Within HSE06-D3(BJ)//r²SCAN+rVV10, the reaction O-Al(NMe2)2* + NH3 → O-Al(NH2)(NMe2)* + HNMe2 (co-reactant's ligand exchange; following O-H* + Al(NMe2)3 → O-Al(NMe2)2* + HNMe2; the grafted Al is bonded to one O and one OH of the surface) on α-cristobalite SiO2(101) with 4.9 single silanols per nm² (1.63 nm² cell) (remark: r2SCAN+rVV10 missed its lab check on barriers; a higher saddle may lie on the way; the saddle covers only a later part of the step) is found to have an energy barrier relative to the adsorbed reactants of 0.03 eV and a TS energy relative to isolated reactants of -0.92 eV. Within r²SCAN+rVV10, the etch step OH(g) → OH (on the site's own Si and its neighbour Si), with the surface's Si-Si parted (the first reaction of OH• near the Si-Si back bond of (*Si)(*SiH)2Si(OH)) on Si(110):H with one H per top Si (1.25 nm^2 surface supercell) (remark: this method missed its lab check on barriers; a barrierless path may exist; a lower path may exist; another bond may react more easily; semilocal DFT tends to lower or remove radicals' barriers) is found to have an activation energy from the initial state of 0.13 eV, a transition state energy with respect to the separated reactants of -1.94 eV and a reverse activation energy of 0.17 eV.